Calculated properties

With rev-vdW-DF2, we obtain for CH2C(CH2)NH2 on the Al/Cu-terminated η2-CuAl(001) surface, with a the longest and b the shortest cell axis a d(C_ads–Al_surf), shortest of 2.11 Å, a d_C–C of the adsorbed species of 1.44 Å and an internal C-N bond length of the adsorbate of 1.35 Å.